Simulation summary

| crystal | space group | functional | nearest-neighbour Co–Ga distance [Å] | nearest-neighbour U–Co distance [Å] |
|---|---|---|---|---|
| hexagonal UCoGa | P-62m | DFT (r2SCAN) | 2.51 | 2.79 |